First-principles data

At the ωB97M-V//ωB97X-D3(BJ) level, the gas-phase dissociative ionization e⁻ + SiMe3(NHSiMe3) → SiMe3 + NHSiMe3⁺ (rearranged) + 2 e⁻ (remark: not checked against measurements) shows a thermodynamic energy threshold E_thr at 0 K of 10.63 eV.

According to PBE0-D3(BJ)//ωB97X-D3(BJ), the reaction Ta(OH)(g) + e⁻ → Ta⁺(g) + OH⁻(g) + e⁻ (remark: not checked against measurements; an atom's spin-orbit lowering may be too small) has a thermodynamic energy threshold E_thr at 0 K of 10.52 eV.

At the r2SCAN-D4//ωB97X-D3(BJ) level, NH2⁻ formation from SeH(NH2) by gas-phase DEA with loss of neutral SeH (remark: not checked against measurements) shows a thermodynamic energy threshold E_thr at 0 K of 1.67 eV.

At the PBE0-D3(BJ)//ωB97X-D3(BJ) level, the gas-phase DEA reaction e⁻ + CuCl → Cu + Cl⁻ (remark: not checked against measurements) shows a thermodynamic energy threshold E_thr at 0 K of 0.10 eV.

According to B2GP-PLYP-D3(BJ)//ωB97X-D3(BJ), the gas-phase dissociative electron attachment e⁻ + (SiMeCl2)2 → CH3SiCl2SiCl2CH2 + H⁻ (parent molecule: 1,1,2,2-tetrachloro-1,2-dimethyldisilane) (remark: not checked against measurements) has a thermodynamic energy threshold E_thr at 0 K of 3.74 eV.

According to CCSD(T)//ωB97X-D3(BJ), the gas-phase dissociative electron attachment e⁻ + Nb(O)Me → NbMe⁻ + O (remark: not checked against measurements; some of this molecule's thresholds have a large triples correction; a ground state's spin is unsure) has a thermodynamic energy threshold E_thr at 0 K of 6.95 eV.

According to CCSD(T)//ωB97X-D3(BJ), dissociative electron attachment to gas-phase AlCl2(NC4H8) yielding AlCl(NC4H8)⁻ + Cl (ligand: pyrrolidino) (remark: not checked against measurements) has a thermodynamic energy threshold E_thr at 0 K of 3.30 eV.

At the B2GP-PLYP-D3(BJ)//ωB97X-D3(BJ) level, the dipolar dissociation (DD) channel e⁻ + TaOF → O⁻ + [TaF]⁺ + e⁻ (gas phase) (remark: not checked against measurements) shows a thermodynamic energy threshold E_thr at 0 K of 14.22 eV.